Calculated properties

When Li2CdS2 (space group P-3m1) is calculated with DFT (r2SCAN), the energy of formation is -1.2 eV per atom.
We ran DFT (r2SCAN) on TiNb2MoN4 (space group R3m) and found that its energy of formation is -1.2 eV per atom.
We ran r²SCAN+rVV10 on Cd5Te4Cl2 (space group R3m) and found that its energy of formation is -0.7 eV per atom.
We ran r²SCAN+rVV10 on LuZr2N (space group P3m1) and found that its energy of formation is -1.0 eV per atom.